| compound | functional | remark | result |
|---|---|---|---|
| elementary step *NH2 → *NH + *H on the Ni/Si-terminated (010) facet of NiSi in the cell setting with b < a < c | harmonic transition-state theory on r²SCAN+rVV10//rev-vdW-DF2 | the same calculation in rev-vdW-DF2 missed its lab check on barriers | 200 °C forward rate constant, log10(k/s⁻¹) 2.8; 300 °C forward rate constant, log10(k/s⁻¹) 4.6; 400 °C forward rate constant, log10(k/s⁻¹) 5.9; log10 of the reverse rate coefficient in s⁻¹ per surface site at 300 °C, for unit coverages of the reacting species 0.0 |
| the reaction CH3OH* + Cl* → CH3O* + HCl* on Ru(0001) | harmonic transition-state theory on r²SCAN+rVV10//rev-vdW-DF2 | the same calculation in rev-vdW-DF2 missed its lab check on barriers; only an estimate, as no saddle converged | log10 of the forward rate constant in s⁻¹ at 200 °C, per site at unit coverages -1.5; log10 of the forward rate constant in s⁻¹ at 300 °C, per site at unit coverages 1.1; log10 of the forward rate constant in s⁻¹ at 400 °C, per site at unit coverages 3.0; log10 of the reverse rate coefficient in s⁻¹ per surface site at 300 °C, for unit coverages of the reacting species 11.7 |
| C2H2* → 2 CH* on the Si-terminated (112) surface of tetragonal MoSi2 | harmonic transition-state theory on r²SCAN+rVV10//rev-vdW-DF2 | the same calculation in rev-vdW-DF2 missed its lab check on barriers; the surface itself rearranges | 200 °C forward rate constant, log10(k/s⁻¹) 1.0; 300 °C forward rate constant, log10(k/s⁻¹) 3.1; 400 °C forward rate constant, log10(k/s⁻¹) 4.6; log10 of the reverse rate coefficient in s⁻¹ per surface site at 300 °C, for unit coverages of the reacting species -2.7; log10 of the reaction probability per gas-surface collision at 300 °C 0.0 |
| the reaction TiF4* + AlI3* → AlFI3* + TiF3* on Al-terminated Al3Ti(110) | harmonic transition-state theory on rev-vdW-DF2 | this method missed its lab check on barriers; only an estimate, as no saddle converged; further bonds break past the saddle | log10 of the forward rate constant in s⁻¹ at 200 °C, per site at unit coverages -12.2; log10 of the forward rate constant in s⁻¹ at 300 °C, per site at unit coverages -7.7; log10 of the forward rate constant in s⁻¹ at 400 °C, per site at unit coverages -4.6; log10 of the reverse rate coefficient in s⁻¹ per surface site at 300 °C, for unit coverages of the reacting species 3.8 |